Computed values

We ran DFT (PBE) on a neutral Sn vacancy in Ag4In2SnSb (space group Pmm2) (32-atom cell) and found that its mean outward displacement of first-shell atoms from the defect site is -0.353 Å and its maximum change in position of a host atom is 1.361 Å.
When Heusler TiFe2Sn(1 1 0) surface (t_film = 6.3 Å) is calculated with DFT (r2SCAN) (remark: doubtful), the net spin moment is 0.80 μB/atom.
We ran RPBE on Nb2AsP (space group Imm2) and found that its mean density of states in a window of roughly ±0.4 eV centred on E_F is 0.276 states/eV per atom.
We ran DFT (PBE) on a neutral S vacancy (V(S)) (site 1 of 2) in monoclinic Cd5S2SeTe2 (space group Cm) (pure-element reservoirs, 30-atom supercell) (remark: doubtful: it includes the strain energy of another functional's geometry) and found that its ΔE_f is 2.43 eV.
We ran SCAN on Cd incorporated on the Au sublattice (Cd(Au)) in cubic YAu4Ag (space group F-43m) (on 1 of 16 sublattice sites) and found that its mean density of states in a window of roughly ±0.4 eV centred on E_F is 0.448 states/eV per atom.
We ran RPBE on Zr substituting for Ba in Ba3C (space group P63/mcm) (16.7% Zr) and found that its mean density of states in a window of roughly ±0.4 eV centred on E_F is 1.014 states/eV per atom.
When tetragonal LaRhSi3 (space group I4mm) is calculated with DFT (r2SCAN), the mean density of states in a window of roughly ±0.2 eV centred on E_F is 0.335 states/eV per atom.
When monoclinic InGa3As3Sb (space group Cm) is calculated with MACE-MPA-0 (machine-learned potential) (remark: without LO-TO splitting), the highest-frequency Γ mode without LO–TO splitting is 242 cm^-1.
We ran DFT (PBEsol) on orthorhombic CuZnO2 (space group Pmma) and found that its atomic volume is 12.7 Å3/atom.
We ran BLYP+D3(BJ) on tetragonal Zn5Se4Te(1 0 0) surface (space group I-4m2) (t_film = 4.1 Å) and found that its surface energy per unit area is 0.64 J/m^2.
When a neutral P-on-Ta antisite (site 1 of 3) in TaNbP2 (space group Cm) (36-atom cell, from the pure elements) is calculated with DFT (r2SCAN), the ΔE_f is 4.57 eV.
We ran DFT (r2SCAN) on Sb substituting for Zr in ZrSiO4 (space group Imm2) (under -1.5% of biaxial strain in the (110) plane (on the ordered crystal's own axes), 25% Sb) and found that its calculated largest energy gap near the Fermi level is 2.729 eV and its calculated E_gap (HOMO-LUMO) is 1.193 eV. Experimentally, undoped ZrSiO4 (body-centred tetragonal, I41/amd) has a band gap of 6.5 eV (approximate).